DFT results

Ni4SnSb12 (Im-3); r2SCAN; magnetic moment 0.00 μB per atom
tetragonal Zr5Te4 (No. 87); r2SCAN; magnetic moment 0.00 μB per atom